DFT results

Compound	Symmetry	Case	Functional	Remark	Result
gallium nitride GaN	-	substitutional Sr on the Ga site, charge 0, spin 1/2, about Cs symmetry, nucleus: Ga with 4 N at 1.94 to 2.00 Å, 4.94 Å from the atom with the most spin	PBEsol on HSE06 geometries	-	quadrupole coupling eQVzz/h of ⁶⁹Ga 9.11 MHz; net spin on the atom (in its Voronoi cell) 0.000 electrons
diamond(111), with one H on each top C atom, after replacing 4.6 H per nm² by F	-	removal of one surface atom as CF(g), 0.88 nm² cell	rev-vdW-DF2//r2SCAN+rVV10	not checked against measurements; an upper bound	removal energy (at the easiest site found, with any ligands taken from the surface) 9.82 eV
tetragonal SrTiO3	I4/mcm	Mg on Ti's site next to a vacancy of O, charge +1, spin 1/2, on the O site with 4 Sr and 2 Ti at a mean 2.49 Å, about C1 symmetry	HSE06	this charge is never the stable one; some of the distortion may be the host's own	net spin on all the Mg atoms 0.00 electrons; net spin on all the O atoms 1.07 electrons; net spin on all the Sr atoms -0.01 electrons; net spin on all the Ti atoms -0.06 electrons
amorphous indium gallium zinc oxide with an atomic ratio of In:Ga:Zn = 1:2:1	-	O atom (bonded to 4 In; 2.85 Å from the defect) at an O vacancy holding one H (charge -1; as H on metal; the missing O was bonded to 2 In, 1 Ga and 1 Zn; nearest metals Zn at 1.9 Å, In at 2.3 Å, In at 2.3 Å, Ga at 2.5 Å and In at 3.4 Å)	HSE06 on r2SCAN geometries	such values missed their lab check; a learned potential made the glass; it may ionize in a larger cell; metals trap two of the electrons, and in HSE06 such forms are almost never as stable as charge +1	quadrupole coupling C_Q of ¹⁷O -1.31 MHz
an O vacancy near the interface of SiO2 on the polar faces of Al0.25Ga0.75N	-	4.1 Å into the amorphous SiO2 from interface 2, the N face, (000-1), of Al0.25Ga0.75N against SiO2, at a site bonded to 2 Si	HSE06	one site in one model; a metastable level; this method missed its lab check	transition level above valence band of amorphous SiO2 (+1/0) 1.87 eV; transition level below conduction band of amorphous SiO2 (+1/0) 5.60 eV
the reaction SiBrI3* → SiBrI2* + I* on Si-terminated ZrSi2(021) (axes c < a < b)	-	-	optB88-vdW//rev-vdW-DF2	the same calculation in rev-vdW-DF2 missed its lab check; an adsorbed state has a lower form, perhaps behind a barrier; no saddle, as the path falls straight to the products; the top lies below the separated reactants or products	energy of the proposed path's top above the adsorbed reactant -0.07 eV
hexagonal GeO2	-	diffusion of interstitial Pd, path: the lowest for long-range travel along one line, charge +2	r2SCAN	a rival form or path lies close; not checked against measurements	migration volume (positive if pressure raises the barrier) 8.5 Å³; slope of the migration barrier with tensile biaxial strain in the (001) plane -11 meV/%; slope of the migration barrier with tensile strain under uniaxial stress along [100] (minimum over orientations) -12 meV/%; slope of the migration barrier with tensile strain under uniaxial stress along [100] (maximum over orientations) 7 meV/%
bare NiSi(010), in the setting Pnma, whose b is the shortest axis	-	surface Si atom (bonded to 4 Ni and Si, and to Zr of the adsorbate; 0.2 Å above the adsorbate-free surface's top heavy atom) beside intact adsorbed ZrCp(NMe2)3, coverage 0.44 per nm²	r2SCAN+rVV10	the thin slab distorts; the surface is metastable, as it has a lower form; partly dissociated, with a bond stretched by over 18%	shortest bond length Si-Ni 2.31 Å; longest bond length Si-Ni 2.52 Å; bond length Si-Si 2.54 Å; bond length Si-Zr (to the adsorbate) 3.05 Å
single W adatom on the Cu(111) surface whose outermost layer is one-quarter Ge	-	-	transition-state theory on r2SCAN+rVV10	not checked against measurements; the adatom is metastable, as it's lower once it enters or rearranges the surface; functionals disagree on its spin; the added element's arrangement is assumed; the prefactor is assumed, and may be tenfold off; only a scale, as the barrier is under 3 kT	rate per path of exchange with a surface atom (400 °C) 1e+12 s⁻¹
an extra Ru atom in amorphous GeSe	-	charge 0, mean over cells	r2SCAN	not checked against measurements; a learned potential made the glass; a saddle is unconfirmed	barrier to migrate 10 Å from its lowest site 2.82 eV
reaction Ru(Me-amd)2(CO)2* → Ru(CH3NC(CH3)NCH2)(Me-amd)(CO)2* + H* on Ru(0001) precovered with 5.7 NH per nm²	-	1.59 nm² cell, Me-amd: N,N'-dimethylacetamidinate	harmonic transition-state theory on RPBE//rev-vdW-DF2	may be too fast, as any rise to the separated fragments isn't counted	log10 of the reaction probability per collision from the gas (300 °C, if the layer doesn't block it) -24.9
In-Zn-O in the amorphous phase (In:Zn at. ratio 1:1)	-	In atom (with a share of the trapped electrons; neighbours O at 2.13, 2.15, 2.23 and 2.28 Å; nearest metal Zn at 2.61 Å; 4.44 Å from the defect) at interstitial H (charge -1; as a hydroxyl; nearest metals Zn at 2.3 Å, In at 2.5 Å, Zn at 2.5 Å, Zn at 2.7 Å and In at 3.0 Å)	r2SCAN ΔSCF	not checked against measurements; a learned potential made the glass; it may ionize in a larger cell; metals trap two of the electrons, and in HSE06 such forms are almost never as stable as charge +1; includes a lasting rearrangement of the glass; without the cell's charged background, about 0.2 eV higher per unit of positive charge	core-level In 3d binding-energy shift (relative to its element's mean in the defect-free film) -0.69 eV